Task: estimate the PBEsol result for Nb₄W₂RuCu in R3̄m.
Answer: density of states within about 0.2 eV of the Fermi level 0.590 states/eV per atom, shear modulus (Hill average) 83.19 GPa, Young's modulus (Hill average) 222.8 GPa, elastic constant C11 346.9 GPa, elastic constant C12 183.7 GPa and elastic constant C13 163.1 GPa

Task: estimate the rVV10 result for C₂MgN₂Se₂ in P2₁/c (P = 4.5 GPa).
Answer: calculated smallest direct gap 2.540 eV

Task: estimate the PET-MAD-S 1.6 (machine-learned potential) result for Si₃As₄ in P4̄3m (remark: without LO-TO splitting).
Answer: highest zone-center phonon 434 cm-1

Task: estimate the r²SCAN result for GeSn3TeSe3 in Imma (Imma order with 50% unlike pairs).
Answer: density 6.044 g/cm³, mean distance to the nearest neighbour 2.974 Å, lattice constant a 8.493 Å, lattice constant b 12.08 Å and lattice constant c 8.499 Å

Q: What does rVV10 give for TaWSSe₃ in P3̄m1?
A: The density of states within about 0.4 eV of the Fermi level is 0.347 states/eV per atom, the shear modulus (Hill average) is 27.18 GPa, the Young's modulus (Hill average) is 69.29 GPa, the elastic constant C11 is 165.2 GPa, the elastic constant C12 is 50.45 GPa and the elastic constant C13 is 11.65 GPa.

Q: What does HSE06 give for Ag15P4S16Cl3 in I-43d (+3% biaxial strain in the (110) plane)?
A: The calculated smallest direct gap is 2.443 eV, the energy relative to the unstrained cell is 7.026 meV/atom and the mean in-plane stress, positive in tension is 1.698 GPa.

Q: What does PBEsol give for KTaO2 in R3m (remark: without LO-TO splitting)?
A: The highest zone-center phonon is 619 cm-1.

Q: What does HSE06 give for Ti2Co3NiAl10 in Amm2 (+1.6% uniaxial strain along [010])?
A: The volume is 13.6 Å³/atom.